Calculations on an In atom (bonded to 5 O at 2.04 to 2.19 Å) in InGaZnO4 in the amorphous state (defect-free, melt-quenched sample 1) with HSE06 on r²SCAN geometries (remark: such values missed their lab check, which had only other elements; a learned potential made the glass) yield a quadrupole coupling C_Q of ¹¹⁵In of 339 MHz.